Calculations on gaseous HfEt⁺ (rearranged, cation of: ethylhafnium) with ωB97M-V//ωB97X-D3(BJ) (remark: spin-contaminated) yield a 2S+1 (ground state) of 1.

Calculations on *CH₂N → *CH₂ + *N over Mo(321) with optB88-vdW//rev-vdW-DF2 (remark: the same calculation in rev-vdW-DF2 missed its lab check) yield an intrinsic activation energy of the surface step, from the adsorbed reactant of 0.66 eV.